Q: What does DFT-r2SCAN give for monoclinic K3BP2 in No. 15?
A: The bulk modulus is 20 GPa.

Q: What does r2SCAN, for the best-conducting or the mean polarisation give for hexagonal Li5Ni3N3 in No. 189?
A: The lowest plasmon excitation energy (polarization-averaged or polarized along the best-conducting direction) is 4.40 eV.

Q: What does DFT-HSE06 give for cerussite (PbCO3)?
A: The net spin moment is 0.00 μB per atom.

Task: estimate the r2SCAN+rVV10, harmonic result for monoclinic Zn2Sn2SbAs3 in No. 5.
Answer: 1D u_rms(Sb) at 298 K (r2SCAN+rVV10) 0.1041 Å

Task: estimate the DFT-r2SCAN result for the (11-20) facet of hexagonal Hf9W4Se in No. 194.
Answer: surface formation energy 1.92 J/m^2

Task: estimate the r2SCAN+U result for AgCuF4 in P21/c.
Answer: formation energy per atom -1.59 eV atom⁻¹

Task: estimate the DFT-r2SCAN result for Gd4AsSe3 in I4/mmm.
Answer: volume per atom 24.9 A^3/atom

Task: estimate the DFT-r2SCAN result for the (131) facet of orthorhombic Sc3IrZn2 in No. 65.
Answer: surface formation energy 1.45 J/m^2

Task: estimate the r2SCANh result for LaAsO4 in I41/a.
Answer: net spin moment 0.00 μB per atom

Task: estimate the DFT-PBEsol result for tetragonal Li3Cd in No. 139.
Answer: resistivity of a square wire of width 8 nm at 300 K 21.0 μΩ-cm

Q: What does DFT-r2SCAN give for monoclinic Sc4Ni2In5 in No. 10?
A: The phonon-limited resistivity at 300 K along the most conductive direction (r2SCAN) is 18.65 μΩ-cm.

Q: What does DFT-r2SCAN give for the (114) facet of tetragonal Ni5B3 in No. 140 (NSP calculation)?
A: The surface formation energy is 2.31 J/m^2.

Task: estimate the DFT-r2SCAN result for tetragonal Ti5Zn2Al in No. 139 (remark: the magnetic order is undecided).
Answer: net spin moment 0.29 μB per atom

Task: estimate the DFT-r2SCAN result for Zr4RuPd in P4/mcc.
Answer: bulk modulus 117 GPa

Q: What does DFT-r2SCAN give for NaGaTe2 in I-42d?
A: The mass per unit volume is 4.27 g/cm³, the decomposition energy ΔE_d (compound minus competing phases) is 5 meV per atom and the cohesive energy (E_coh) is 2.83 eV atom⁻¹.

Task: estimate the DFT-HSE06 result for rhombohedral CsPd2O3 in No. 166.
Answer: calculated E_g^dir 2.33 eV, calculated E_gap with SO coupling 1.95 eV, mass per unit volume 5.86 g/cm³ and decomposition energy ΔE_d (compound minus competing phases) -41 meV per atom